DFT (r2SCAN) predicts that a P vacancy near the interface of pseudomorphic In0.5Ga0.5As on InP(001) (5.2 Å into the InP from interface 1, at a site bonded to 4 In) (remark: one site in one model; shallow levels aren't counted) has a stable charge state for EF from EV to EC in In₀.₅Ga₀.₅As of 1 e.
DFT (r2SCAN) predicts that a lead substitutional on aluminum in corundum (aluminum(III) oxide) (most favourable atomic arrangement for each defect charge) (remark: not checked against measurements) has a lowest principal elastic dipole moment at charge -1 and EF = Ev (positive sign: defect expands the lattice) of 16.6 eV, an intermediate principal double-force moment of the defect (elastic dipole, positive = expansive), charge -1, Fermi level at the top of the valence band of 38.8 eV and a largest eigenvalue of the defect force-dipole tensor at charge -1, with the Fermi level at the valence band edge (positive when the defect expands the lattice) of 38.8 eV.